First-principles data

* YMoN3 (P21/m): vdW-DF-cx computed band gap 1.28 eV
* AuLaAsH (P3m1, #156), (11-20) surface plane, 6.5 Å film: sX-LDA computed band gap 0.58 eV
* ordered Mg₀.₄Cd₀.₆S₀.₂Te₀.₈ (Cm, #8), (010) surface plane, 9.0 Å film: hybrid DFT (HSE06) computed band gap 2.66 eV
* BiSn₄As₂ (C2/m, #12): DFT-PBEsol computed band gap 0.00 eV
* Zn2CdHg2Se2Te3 (Cm): DFT-PBEsol (remark: doubtful: the gap is so narrow that the bands may be crossed or inverted) computed band gap 0.04 eV
* In₃Rh₂Ir, (010)-oriented film, about 13 Å thick ({110} on the underlying cubic axes): HISS+SOC computed band gap 0.00 eV
* LaLi₂NaP₂ (P-3m1, #164): MS1 computed band gap 1.09 eV
* Y2NiSi2 (C2/m), (010) surface, 8.3 Å film: DFT (LDA) computed band gap 0.00 eV